Calculations on tetragonal Mg4ZnO5 (I4/m) with HSE06 yield a theoretical minimum direct energy gap of 5.76 eV. With r2SCAN, we obtain for trigonal Pd5Bi (P-3m1) a magnetization M of 0.00 μB per atom. Calculations on cubic NbCu3Po4 (100) (P-43m) with r2SCAN (remark: may be polar) yield a surface energy of 0.46 J m⁻². Calculations on rhombohedral ThHf2N2 (01-18) (R-3m) with r2SCAN yield a surface energy of 1.80 J m⁻².